compound & symmetry & system & functional & remark & result \\
\hline
Cd3Mg2SSe4 & Cm, monoclinic & neutral Mg vacancy defect (VMg) (next to 3 S and 1 Se), supercell size: 30 atoms & r²SCAN & doubtful: the moment doesn't fit the electron count, so bands are partly filled on this k-mesh & net spin moment of the cell 1.556 μB; largest spin moment on one atom 0.251 μB \\
Pd3Se4 & C2/m, monoclinic & - & HSE06 & - & formation energy -0.33 eV per atom \\
tetragonal MoGe2 & - & - & PBEsol & - & formation energy -0.24 eV per atom \\
Gd3Au3Bi4 & I-43d & Sb substituting for Bi, 1 in 16 & r²SCAN & - & net spin moment of the cell 84 μB; largest spin moment on one atom 7.076 μB \\